Computed values

Task: estimate the ωB97M-V/SMD//B3LYP-D4 result for In–P bond cleavage in InCl2(H2O)-PH2 (a cluster model of InP) by OH⁻ in aqueous solution (microsolvated by 3 additional H2O, c(etchant) = 1 mol/L, bond hydrolysis) (remark: this method missed its lab check; in ωB97M-V/SMD it lies below a neighboring minimum, so is no barrier from that side; includes the metal's uptake of water; the metal may hold too few waters).
Answer: Gibbs energy of the second transition state relative to the separated reactants (In-P breaks, 25 °C) -13.0 kJ/mol

Q: What does LC-ωPBE-D3(BJ)/SMD//B3LYP-D4 give for acidic H3O⁺-promoted hydrolysis of GeH(OH)2-GeH3 in water breaking the Ge-Ge bond (cluster model of Ge) (with 3 extra water molecules treated explicitly, 1 mol L⁻¹ etchant, direct pathway involving no adduct) (remark: this method missed its lab check; in ωB97M-V/SMD it lies below a neighboring minimum, so is no barrier from that side; probably too high, as the hydronium must stay beside the bond)?
A: The Gibbs energy of the second transition state relative to the separated reactants (2 H transfers, 25 °C) is 186.3 kJ/mol.